{"formula": "Na6Te5", "sg": "R-3m", "case": "gap: HSE06, wavelength: 589, thickness: 500", "xc": "r2SCAN meta-GGA", "theoretical Kane energy EP of the lowest direct interband transition [eV]": 0.05}
{"formula": "HfGeTe4", "sg": "Cmc2_1", "xc": "r2SCAN+rVV10", "theoretical Kane energy EP of the lowest direct interband transition [eV]": 0.04}